[DD-PBE0 on HSE06 geometries] HfZrO4 (HZO) [Pc], v_O-H_i pair, polar orthorhombic phase, Hf and Zr in alternate (001) planes, charge -2, spin 1/2, on the O site with 1 Hf and 2 Zr at a mean 2.11 Å, about C1 symmetry, nucleus: Zr with 1 H at 2.10 Å and 6 O at 2.10 to 2.75 Å, 3.17 Å from the atom with the most spin (remark: hardly checked against measurements for such a metal; much of the isotropic part may be the PAW potential's error; the isotropic part is numerically unsure by about 3 MHz; the orbital term is left out, and may be large; the isotropic part lacks core polarization): ⁹¹Zr Fermi contact term A_iso = -42.7 MHz
[B2GP-PLYP-D3(BJ)//ωB97X-D3(BJ)] dissociative ionization of gaseous WOCl4(OH2) to WOCl4⁺ + H2O + 2e⁻ by electron impact (remark: not checked against measurements): thermodynamic energy threshold E_thr at 0 K = 10.94 eV